First-principles data

[V(SO$_4$)(H$_2$O)$_5$]⁺ in aqueous solution, octahedral, triplet, ligand bound by 1 sulfuryl O; ligand, in any protonation state: sulfate; B3LYP-D4/C-PCM with no outer waters; bond length V–O(sulfuryl) 1.906 angstrom; d$_{min}$(V–OH2) 2.038 angstrom; maximum V–O distance to coordinated water 2.072 angstrom